Computed values

- Mg<sub>5</sub>Zn (P4/mmm): r2SCAN ρ × λ (worst axis) 9.21 ×10⁻¹⁶ Ω m²
- Sc<sub>4</sub>CoIr<sub>2</sub>Zn (R-3m): r2SCAN ρ × λ (worst axis) 56.3 ×10⁻¹⁶ Ω m²
- SrAu10Ga2 (Fmmm): r2SCAN ρ × λ (worst axis) 25.4 ×10⁻¹⁶ Ω m²
- NH<sub>4</sub>ReCl<sub>6</sub> (C2/c): r²SCAN+rVV10 ρ × λ (worst axis) 270 ×10⁻¹⁶ Ω m², current spin polarisation P 100 %
- YCuZn<sub>6</sub> (R-3m): r2SCAN ρ × λ (worst axis) 24.1 ×10⁻¹⁶ Ω m²
- Sc8AsSe4S3 (R-3m): r2SCAN ρ × λ (worst axis) 27.6 ×10⁻¹⁶ Ω m²
- Zr<sub>4</sub>TaRu<sub>5</sub> (P4/mmm): r2SCAN ρ × λ (worst axis) 22.8 ×10⁻¹⁶ Ω m²
- Sc<sub>6</sub>Ni<sub>5</sub>Sn (Cmmm): r2SCAN ρ × λ (worst axis) 13.2 ×10⁻¹⁶ Ω m²